First-principles data

| formula | system | functional | remark | ⁷¹Ga quadrupolar coupling constant C_Q [MHz] |
|---|---|---|---|---|
| amorphous InGaZnO4 | Ga atom (bonded to 4 O at 1.80 to 1.91 Å), defect-free, quenched sample 8 | LAK on r2SCAN geometries | such values missed their lab check; a learned potential made the glass; the sign means little, as η is near 1 | -16.3 |